Computed values

r2SCAN meta-GGA predicts that ZnAc2Ge in Fm-3m, No. 225 (fixed Ac2ZnSn cell) has a mean distance to the nearest neighbour of 3.479 Å and a mean distance from the Ge site to its 8 nearest neighbours of 3.479 Å.
WC gives Co4MgO8 in R3m, No. 160 a largest spin moment on one atom of 2.527 μB.
vdW-DF-cx predicts that KHgCl3 in Pm-3m has a theoretical band gap of 0.00 eV.
rev-vdW-DF2 predicts that Ge2SbAsTe5 in P3m1, No. 156 ((0001) plane strained biaxially by +1.5%, remaining dimensions unchanged) (remark: doubtful: the gap is so narrow that the bands may be inverted) has a hole mass (harmonic mean over directions) of 0.065 m_e.